Computed values

With PBEsol, we obtain for MoNb2CN2 in P3m1 an electronic density of states near the Fermi level (within about 0.2 eV) of 0.510 states/eV per atom, a modulus of rigidity (Hill average) of 121.7 GPa, a Hill-averaged Young's modulus of 323.6 GPa, an elastic tensor component C11 of 501.6 GPa, an elastic tensor component C12 of 225.9 GPa and an elastic tensor component C13 of 239.9 GPa. With LDA, we obtain for TiReFeNi in P4mm an electronic density of states near the Fermi level (within about 0.2 eV) of 1.274 states/eV per atom, a Fermi velocity averaged over the Fermi surface of 2.008 10⁵ m/s, a spin polarisation near the Fermi level of -2.28 % and a largest single-site spin moment (m_max) of 0.944 μB. With PBEsol, we obtain for HfVB2 in Pmn21 an electronic density of states near the Fermi level (within about 0.2 eV) of 0.409 states/eV per atom. With vdW-DF-cx, we obtain for beta-Nb2N (biaxial ε∥ = +2.4%, (0001) plane) an electronic density of states near the Fermi level (within about 0.2 eV) of 0.418 states/eV per atom. With rev-vdW-DF2, we obtain for PtReSe4 in P3m1 an electronic density of states near the Fermi level (within about 0.2 eV) of 0.549 states/eV per atom, a spin polarisation near the Fermi level of 77.53 % and a largest single-site spin moment (m_max) of 0.847 μB. With PBEsol, we obtain for HfNbO4 in P-4m2 (-1.5% uniaxial strain along [100]) an electronic density of states near the Fermi level (within about 0.2 eV) of 0.649 states/eV per atom, a strain energy Es of 2.296 meV atom⁻¹ and a uniaxial tensile stress (negative in compression) of -4.460 GPa. Calculations on NbTi3Si4 in Pmmm (+1.5% biaxial strain in the (001) plane) with PBEsol yield an electronic density of states near the Fermi level (within about 0.2 eV) of 0.616 states/eV per atom, a strain energy Es of 3.067 meV atom⁻¹ and a ⟨σ∥⟩ (tension positive) of 2.312 GPa. With BLYP, we obtain for Zr2Ni2In in P4/mbm an electronic density of states near the Fermi level (within about 0.2 eV) of 0.675 states/eV per atom.